Simulation summary

HF$_2$⁻-mediated Ge–Si bond scission in the SiGe model cluster Ge(SiH$_3$)$_3$-SiH$_3$ in water (extra explicit H2O: 3, etchant: 1 mol/L, pathway: direct, no adduct) was studied in ωB97M-V/C-PCM//B3LYP-D4 (remark: this method missed its lab check; the change with temperature is unreliable; ωB97M-V's barriers for Ge and SiGe are far above those from measured etch rates), where its log10 of the Eyring rate per bond in s⁻¹ (80 °C, 1 mol/L of etchant) equals -15.9.
Within LC-ωPBE-D3(BJ)/SMD//B3LYP-D4, the aqueous cleavage of the Si-Sn bond of Si(OH)3-SnH3 (a cluster model of SiGeSn) by OH⁻ (3 further explicit waters, etchant at 1 mol/L, associative path) (remark: this method missed its lab check; the change with temperature is unreliable) is found to have a log10 of the Eyring rate per bond in s⁻¹ (80 °C, 1 mol/L of etchant) of 4.7.
the aqueous cleavage of the Ge-O bond of GeH3-OH by HF (3 further explicit waters, etchant at 1 mol/L, associative path) was studied in LC-ωPBE-D3(BJ)/SMD//B3LYP-D4 (remark: this method missed its lab check; the change with temperature is unreliable), where its log10 of the Eyring rate per bond in s⁻¹ (80 °C, 1 mol/L of etchant) equals 2.0.
the oxidative attack of peracetic acid on the Ge–Si bond of GeHF$_2$–SiH$_3$ (a cluster mimicking SiGe) in aqueous medium (reactants plus 3 explicit H2O, etchant conc. 1 M, multistep oxidative route) was studied in LC-ωPBE-D3(BJ)/SMD//B3LYP-D4 (remark: this method missed its lab check; the change with temperature is unreliable; ωB97M-V's barriers for Ge and SiGe are far above those from measured etch rates), where its log10 of the Eyring rate per bond in s⁻¹ (80 °C, 1 mol/L of etchant) equals -2.3.
the oxidation of the Ge–Si bond in the SiGe cluster model GeH$_2$(SiH$_3$)-SiH$_3$ by H$_2$SO$_5$ in aqueous solution (3 additional explicit water molecules, 1 M preassociated etchant, single-step oxidation) was studied in ωB97M-V/C-PCM//B3LYP-D4 (remark: this method missed its lab check; the change with temperature is unreliable; ωB97M-V's barriers for Ge and SiGe are far above those from measured etch rates), where its log10 of the Eyring rate per bond in s⁻¹ (80 °C, 1 mol/L of preassociated etchant) equals -9.5 and its log10 of the Eyring rate per bond in s⁻¹ (130 °C, 1 mol/L of preassociated etchant) equals -7.8.
Within LC-ωPBE-D3(BJ)/SMD//B3LYP-D4, Ge–O hydrolysis (cluster: Ge(OH)$_3$-OGe(OH)$_3$, model for: GeO$_2$, reagent and solvent: water) (pure water, 3 explicit water molecules added, via the associative pathway) (remark: this method missed its lab check; the change with temperature is unreliable) is found to have a log10 of the Eyring rate per bond in s⁻¹ (80 °C, in pure water) of 3.4 and a log10 of the Eyring rate per bond in s⁻¹ (160 °C, in pure water) of 3.2.
the rupture of the Si–N linkage of Si(NH$_2$)$_3$-NHSiH$_3$, a molecular model of silicon nitride, by HF together with HCl in aqueous medium (extra explicit H2O: 3, etchant: 1 mol/L, preassociated, mechanism: associative) was studied in r²SCAN-D4/SMD//B3LYP-D4 (remark: this method missed its lab check; the change with temperature is unreliable; probably overstates the barrier, as another protonated group would leave first; ωB97M-V's Si-N barriers are far below those from measured etch rates), where its log10 of the Eyring rate per bond in s⁻¹ (80 °C, 1 mol/L of preassociated etchant) equals 4.5.
Within PBE0-D3(BJ)/SMD//B3LYP-D4, Sc-O bond breaking by acid hydrolysis (H$_3$O⁺, aqueous) in the Sc(OH)F(H$_2$O)-OSc(OH)$_2$(H$_2$O) cluster model of Sc$_2$O$_3$ (3 additional explicit water molecules, 1 M etchant, hydrolysis) (remark: this method missed its lab check; the change with temperature is unreliable; the metal has fewer neighbors than in many solids, so may react far more easily than its film; the metal may hold too few waters; ωB97M-V's barriers on metals are below measured ones; forms with a further bridge, which can be much lower, were left out) is found to have a log10 of the Eyring rate per bond in s⁻¹ (80 °C, 1 mol/L of etchant) of 5.2 and a log10 of the Eyring rate per bond in s⁻¹ (160 °C, 1 mol/L of etchant) of 6.4.
Si–N hydrolysis (cluster: Si(NH$_2$)$_3$-N(CH$_3$)$_2$, model for: SiCN, reagent and solvent: water) (pure water, 3 explicit water molecules added, via the associative pathway) was studied in ωB97M-V/C-PCM//B3LYP-D4 (remark: this method missed its lab check; the change with temperature is unreliable; ωB97M-V's Si-N barriers are far below those from measured etch rates), where its log10 of the Eyring rate per bond in s⁻¹ (80 °C, in pure water) equals 1.8 and its log10 of the Eyring rate per bond in s⁻¹ (160 °C, in pure water) equals 2.4.
Within PBE0-D3(BJ)/SMD//B3LYP-D4, the aqueous cleavage of the Si-O bond of Si(OSiH3)2F-OSiH3 (a cluster model of SiO2) by HCl (3 further explicit waters, etchant at 1 mol/L, its parts already together, associative path) (remark: this method missed its lab check; the change with temperature is unreliable) is found to have a log10 of the Eyring rate per bond in s⁻¹ (80 °C, 1 mol/L of preassociated etchant) of -2.8.
Within LC-ωPBE-D3(BJ)/SMD//B3LYP-D4, the aqueous cleavage of the Si-Si bond of SiF-Si under the dimer of a nine-atom cage cut from Si(100) and capped with H (a cluster model of silicon) by water (3 further explicit waters, in pure water, direct path with no adduct) (remark: this method missed its lab check; the change with temperature is unreliable; a structure keeps a stray imaginary mode; the vibrations don't confirm a saddle; a lower path may exist) is found to have a log10 of the Eyring rate per bond in s⁻¹ (80 °C, in pure water) of -5.0 and a log10 of the Eyring rate per bond in s⁻¹ (160 °C, in pure water) of -3.3.
Within LC-ωPBE-D3(BJ)/SMD//B3LYP-D4, HF$_2$⁻-mediated Ge–O bond scission in the GeO$_2$ model cluster GeCl(OH)$_2$-OGeH$_3$ in water (explicit solvation by 3 further H2O, 1 mol dm⁻³ etchant, by an associative mechanism) (remark: this method missed its lab check; the change with temperature is unreliable) is found to have a log10 of the Eyring rate per bond in s⁻¹ (80 °C, 1 mol/L of etchant) of 6.4.